At the PBEsol on HSE06 geometries level, Si on Hf's site next to W on Hf's site in HfZrO4 in Pc (polar orthorhombic phase, Hf and Zr in alternate (001) planes, charge -1, spin 3/2, about C1 symmetry, nucleus: Zr with 7 O at 2.06 to 2.30 Å, 3.34 Å from the atom with the most spin) (remark: not checked against measurements) shows a quadrupole interaction constant eQV_zz/h for zirconium-91 of 28.1 MHz. According to PBEsol (partly with r2SCAN force constants) + T-matrix and Boltzmann transport, Mn on Sn's site in rutile SnO2 in P42/mnm (neutral, 3 unpaired electrons, 1e20 defects/cm³, averaged over directions) (remark: the same calculation in r2SCAN missed its lab check; leaves out scattering by the defect's spin or reorientation) has a thermal conductivity (lattice part, 200 K) of 51.9 W m-1 K-1, a thermal conductivity (lattice part, 400 K) of 24.3 W m-1 K-1 and a thermal conductivity (lattice part, 600 K) of 15.7 W m-1 K-1. At the DFT-r2SCAN level, La migration by the vacancy mechanism in Pd2Si in P-62m (on Pd's site, paired with a vacancy of Pd, rich limits set by the pure elements or spontaneous vacancies, ignoring other compounds) (remark: this method missed its lab check; the whole cell distorts, so it may depend on the cell's size; diffusion in real samples may be far faster) shows a Pd-rich activation energy for diffusion via equilibrium vacancies of 2.34 eV and a Si-rich activation energy for diffusion via equilibrium vacancies of 1.30 eV. At the ωB97X-D3(BJ) level, the transition state for the gas-phase protolysis reaction Hf(CH₃O)₄ + HI → Hf(CH₃O)₃I + CH₃OH (singlet PES) shows a length of the forming H–O bond of 1.66 angstrom and a Mayer bond order of the incipient H···O bond of 0.09. According to PBEsol at r2SCAN's lattice, a C_O-C_O pair in orthorhombic HfO₂ (hafnium oxide) in Pca2₁, #29 (q = +1, 4-coordinate O site, point group C1) has a d(C–C) at the defect of 1.320 angstrom. According to HISS, Hf on Si's site next to a vacancy of N in β-Si3N4 in P63/m (on the N site with 3 Si neighbours at a mean 1.73 Å, net spin 0 μB at charge +3 and 1 μB at charge +2, in a metastable form at charge +2) (remark: one charge is never the lowest (negative U); this method missed its lab check) has a triple donor level (+3/+2) above Ev of 0.78 eV and a triple donor level (+3/+2) below Ec of 5.84 eV. According to DFT-r2SCAN, an O vacancy with added F near the interface of HfSiO4 on Si(001) (0.4 Å into the amorphous HfSiO4 from interface 1, the upper (001) face of Si against HfSiO4) (remark: one site in one model; shallow levels aren't counted) has a thermodynamically stable charge state across the entire band gap of Si of 1 e. At the RPBE//rev-vdW-DF2 level, the reaction Ir(CH2CHCHCH)(Cp)* → Ir(Cp)* + CH2CHCHCH* on Ir(100) (remark: this method puts whole depositions too far uphill) shows a reaction energy for separately adsorbed reactants and products of -1.00 eV. According to DFT-r2SCAN, an In atom (bonded to 5 O; 3.77 Å from the defect) at an O vacancy holding two H (charge 0; as two H on metals; the missing O was bonded to 1 In, 1 Ga and 1 Zn; nearest metals Ga at 1.7 Å, Zn at 2.0 Å, In at 2.6 Å, Zn at 3.0 Å and In at 3.6 Å) in InGaZnO₄ (amorphous, low density, 5.24 g/cm³) (remark: not checked against measurements; a learned potential made the glass; includes a lasting rearrangement of the glass; with the core hole its sign may differ) has an In 1s XPS binding energy shift (initial-state approximation) referenced to the mean of all In sites in the defect-free film of 0.80 eV and an initial-state indium 1s core-electron binding energy minus that of the same atom without the defect of 0.77 eV. According to r2SCAN+rVV10 on rescaled rev-vdW-DF2 geometries, atomic B on the Ni-terminated δ-Ni2Si(100) surface (axes b < a < c, 1.9 B atoms/nm², most stable site) (remark: the same calculation in rev-vdW-DF2 missed its lab check on pure metals; the clean slab may be magnetic) has a binding energy of B to the surface with respect to gaseous BH₃ minus 3/2 H₂ (negative when exothermic) of -0.54 eV. At the RPBE at r2SCAN's lattice level, a V_O-Be_Ga pair in β-gallium oxide in C2/m, #12 (charge -1, at a 6-fold site of Ga and a 3-fold site of O, C1 but nearly Cs symmetry, local vibrational mode: the 2nd highest of 2) (remark: its lab check passed, but had no case like this) shows a harmonic vibrational frequency of 859 cm⁻¹. At the DFT-r2SCAN level, interstitial H in amorphous In2O3 (in cells of 150 atoms) (site average, EF at the conduction-band edge, referenced to ½H₂) (remark: a learned potential made the glass; not checked against measurements; some of its traps are shallow in r2SCAN, and may ionise in a larger cell) shows a formation energy of the defect in the -1 charge state of 1.48 eV. According to RPBE, diffusion of S within the plane of the Σ3 (112)/[11̄0] symmetric tilt GB of FCC Rh (remark: the same calculation in r2SCAN missed its lab check) has a migration energy of the S–vacancy pair on Rh sites along [11̄0] of 0.69 eV, a migration energy of the S–vacancy pair on Rh sites along [111̄] of 0.93 eV, an Em of the S interstitial/interstitialcy along [11̄0] of 0.71 eV and an Em of the S interstitial/interstitialcy along [111̄] of 2.52 eV. At the DFT-PBEsol level, the band of the C-C stretch of CH3 bonded to C (mixed with the rock of CH3 bonded to C; the higher in wavenumber of 2 such; 3 modes per cell) at the reacting site after the step O-H* + Hf(OiPr)4 → O-Hf(OiPr)3* + iPrOH on (101) surface of α-cristobalite SiO₂ with 4.9 Q³ silanols/nm² (in-plane cell area of 1.6 nm²) (remark: not checked against measurements; another conformer than in r2SCAN+rVV10; the product may have lower forms) shows an IR intensity per cell with the field normal to the surface of 11 km/mol. According to DD-PBE0 on r2SCAN geometries, an added nickel atom in borosilicate glass with B:Si = 4:15 (charge state +1, averaged over cells) (remark: not checked against measurements; the glass is a bond-switching model) has a diffusion barrier for 10 Å of travel starting at the global-minimum site of 0.69 eV. According to PBEsol on r2SCAN geometries, Au diffusion by exchange with a vacancy in cubic RuTi in Pm3̄m, #221 (Ru sublattice, paired with V_Ru, rich limits at the elemental references or the onset of spontaneous vacancy formation, other compounds not considered) (remark: the same calculation in r2SCAN missed its lab check; an upper bound; diffusion in real samples may be far faster) has a Ru-rich activation energy for diffusion via equilibrium vacancies of 6.50 eV and a Ti-rich activation energy for diffusion via equilibrium vacancies of 5.00 eV. According to DFT (LDA), Ruddlesden-Popper Ba4Ti3O10 ((001) film at +2% biaxial strain, space group Fmm2, the ideal Ruddlesden-Popper cell's axes a ≤ b, single domain at 0 K and fixed strain) (remark: the same calculation in r2SCAN+rVV10 missed its lab check; the cell is polar, so this may be a frozen ferroelectric's response) has a lowest principal value of the static dielectric constant κ of 28.6, an intermediate principal static dielectric constant of 30.9 and a largest eigenvalue of the static dielectric tensor of 49.4. At the DFT-HSE06 level, a Ca_Y-Al_Y pair in cubic yttrium oxide in Ia3̄, #206 (charge 0, spin 1/2, on the Y site with 6 O at a mean 2.28 Å and the Y site with 6 O at a mean 2.28 Å, about C1 symmetry, nucleus: Al with 4 O at 1.83 to 1.88 Å, part of the defect, 2.86 Å from the atom with the most spin) (remark: a lower, rearranged state exists) shows a ²⁷Al quadrupolar coupling constant of -4.20 MHz, an EFG asymmetry parameter η of 0.63, a net spin within the atom's Voronoi cell of -0.006 electrons, a s-orbital spin population in the atom's PAW sphere of -0.001 electrons, a site-projected net spin of p character (PAW sphere) of -0.002 electrons and a Nd↑ − Nd↓ in the atom's PAW sphere of -0.001 electrons. At the optB88-vdW on rev-vdW-DF2 geometries level, an ordered monolayer of the carboxylic acid C7H5F9O2 (R-COOH → RCOO* + ½ H2, R = 1H,1H,2H,2H-perfluorohexyl) on bare RuAl(110) (2.28 molecules per nm², 2 per cell) (remark: not checked against measurements; r2SCAN+rVV10's magnetism here may be an artefact) shows a grafting energy per molecule from the vapour onto the ungrafted surface (favourable when negative) of -1.98 eV. At the DFT-r2SCAN level, O interstitial near the Ge(001) interface with HfO₂ (1.1 Å into the Ge from interface 1, the upper (001) face of Ge against HfO2, bonded to 2 Ge at charge +2, bonded to 1 Ge + 1 Hf at charge -2) (remark: one site in one model; includes a wider rearrangement of the stack; not converged with the cell's size; the same calculation in HSE06 missed its lab check) shows a spacing of the (q/q−1) and (q+1/q) charge transition levels, U_eff = ε(q/q−1) − ε(q+1/q), at q = +1 of -0.85 eV. At the transition-state theory with Eckart tunneling on PBE0-D3(BJ)//ωB97X-D3(BJ) level, the protonolysis reaction HfCl₄ + CH₃C(O)OH → Hf(CH₃C(O)O)Cl₃ + HCl in the gas phase (remark: the same calculation in ωB97M-V missed its lab check on rates; overstated, as the saddle lies below the reactants) shows a log10 of the high-pressure-limit rate constant (cm³ molecule⁻¹ s⁻¹) at 100 °C of -13.8, a log10 of the high-pressure-limit rate constant (cm³ molecule⁻¹ s⁻¹) at 200 °C of -13.9, a log10 of the high-pressure-limit rate constant (cm³ molecule⁻¹ s⁻¹) at 300 °C of -14.0 and a log10 of the high-pressure-limit rate constant (cm³ molecule⁻¹ s⁻¹) at 400 °C of -14.0. At the HSE06 on r2SCAN geometries level, an O atom (neighbours Zn at 1.96 Å (which has 4 O), In at 2.09 Å (4 O), In at 2.12 Å (4 O), Zn at 2.45 Å (4 O); 2.56 Å from the defect) at an O vacancy holding one H (charge +1; as H on metal; the missing O was bonded to 1 In, 1 Ga and 2 Zn; nearest metals Ga at 1.8 Å, Zn at 2.0 Å, In at 2.5 Å, Zn at 2.6 Å and Ga at 3.2 Å) in amorphous In-Ga-Zn oxide (In:Ga:Zn = 1:1:4) (remark: such values missed their lab check; a learned potential made the glass) shows a ¹⁷O quadrupolar coupling constant C_Q of -3.64 MHz and an EFG asymmetry parameter η of 0.71. At the DFT-HSE06 level, orthorhombic Pca2_1 Hf₀.₅Zr₀.₅O₂ with La and Y on 6.25% and 6.25% of the cation sites and compensating V_O on 3.12% of the O sites (fully relaxed Hf₁₄Zr₁₄La₂Y₂O₆₂ supercell, one special quasi-random structure) (remark: not checked against measurements) shows a mean high-frequency relative permittivity of 4.42. According to DFT-r2SCAN, B substituting for Si at the Σ3 (112)[1-10] symmetric tilt grain boundary in diamond-cubic Si (substituting on the most open Si site, charge -1, one solute atom per 1.45 nm²) (remark: not checked against measurements; no finite-size charge correction; its zero is rough, as the thin grains aren't like the bulk) has a dopant or impurity segregation energy, bulk Si substitutional site as zero (negative if trapped) of 0.53 eV. According to ωB97X-D3(BJ), the transition state of the gas-phase protolysis Ru(Me-amd)2(CO)2 + H2O2 → Ru(Me-amd)(OOH)(CO)2 + HMe-amd (singlet path; HMe-amd: N,N'-dimethylacetamidine, Me-amd: N,N'-dimethylacetamidinate) has an imaginary-mode wavenumber (magnitude) of 128 cm⁻¹ and a Hirshfeld group charge Q of the atoms originating from the first reactant of 0.07 e. At the DFT-HSE06 level, a Nb_Zr-La_Zr pair in m-zirconia (charge -1, spin 1/2, about C1 symmetry, nucleus: Zr with 7 O at 2.06 to 2.27 Å, 3.4 Å from the atom with the most spin) shows a net spin within the atom's Voronoi cell of 0.007 electrons, a s-orbital spin population in the atom's PAW sphere of 0.002 electrons and a Nd↑ − Nd↓ in the atom's PAW sphere of 0.005 electrons. According to HISS, Y on Ge's site in rutile GeO2 in P42/mnm (net spin 2 μB at charge +1 and 1 μB at charge 0) (remark: such barriers missed their lab check, and real ones can be far lower) has a classical h⁺ capture barrier (CCD curve crossing, q_initial = 0) of 0.10 eV. According to HSE06 on r2SCAN geometries, an H atom (neighbours Ga at 1.55 Å (which has 3 O), Ga at 2.16 Å (5 O); nearest O at 2.58 and 2.63 Å) at an O vacancy holding one H (charge +1; as H on metal; the missing O was bonded to 1 In and 3 Ga; nearest metals Ga at 1.9 Å, Ga at 2.1 Å, Ga at 2.5 Å, In at 2.5 Å and Ga at 3.2 Å) in amorphous In-Ga-Zn oxide (In:Ga:Zn = 1:4:1) (remark: such values missed their lab check, which had only other elements; a learned potential made the glass) has a nuclear quadrupole coupling constant C_Q of ²H of 0.089 MHz and an EFG asymmetry parameter η of 0.06. According to DFT-r2SCAN, an In atom (bonded to 6 O at 2.11 to 2.41 Å) in amorphous In-Zn oxide (In:Zn = 1:2) (defect-free, quenched sample 4) (remark: such values missed their lab check, which had only other elements; a learned potential made the glass; the sign means little, as η is near 1) has a ¹¹⁵In nuclear quadrupole coupling constant (C_Q) of 186 MHz and an EFG asymmetry parameter η of 0.92. At the level of a collision-limit estimate on PBE0-D3(BJ), the gas-phase reaction InH2(SiH3) → InH(SiH3) + H (remark: not checked against measurements) shows a log10 of the upper-bound first-order rate constant (s⁻¹) in the high-pressure limit at 200 °C of -14.5, a log10 of the upper-bound first-order rate constant (s⁻¹) in the high-pressure limit at 300 °C of -9.1 and a log10 of the upper-bound first-order rate constant (s⁻¹) in the high-pressure limit at 400 °C of -5.3. At the r2SCAN ΔSCF level, an O atom (neighbours Ga at 1.83 Å (which has 4 O), Ga at 1.89 Å (4 O), In at 2.18 Å (4 O); 3.29 Å from the defect) at interstitial H (charge -1; as H on metal; nearest metals In at 1.8 Å, Ga at 2.5 Å, Ga at 2.7 Å, Ga at 2.9 Å and Ga at 3.0 Å) in amorphous indium gallium oxide with an atomic In:Ga ratio of 1:5 (remark: not checked against measurements; a learned potential made the glass; usually not the lowest form at this charge; without the cell's charged background, about 0.2 eV higher per unit of positive charge) shows an O 1s binding energy relative to the average for oxygen in the defect-free film of -0.21 eV. According to B3LYP-D4/C-PCM with no outer waters, the aqueous [Al(C₆H₄O₂)₃]³⁻ ion (octahedral, singlet, ligand bound by 6 phenolic O; ligand, in any protonation state: catecholate) has a highest harmonic vibrational frequency of 3181 cm⁻¹.